1. Ca3InO (Pm-3m), at 6 GPa: WC theoretical VBM–CBM gap 0.0 eV
2. Ba1 La1 P2 Pd2 (P3̄m1): r²SCAN wavenumber of the lowest-lying optical phonon at the Brillouin zone centre (negative if imaginary) 68.68 cm⁻¹
3. Ca1 N1 Pt1 (P4₂/mmc): GGA-PBEsol (remark: without LO-TO splitting) highest Γ-point phonon frequency 900 cm⁻¹
4. Bi1 Ga2 La1 O6 (Imm2): r²SCAN crystallographic density Dx 8.231 g/cm3, mean nearest-neighbor separation 2.041 angstrom, length of lattice vector a 5.484 angstrom, b lattice parameter 7.695 angstrom, lattice parameter c 5.577 angstrom, mean Ga-site bond distance (CN = 6) 1.983 angstrom